First-principles data

the Bethe-Salpeter equation for an X-ray absorption spectrum (on r2SCAN's bands) run on Na2Pb3S4 (space group C2/m), element: S, site: S2 finished: X-ray absorption cross section at the first maximum of the sulfur K edge from the Bethe–Salpeter equation = 0.33 Mb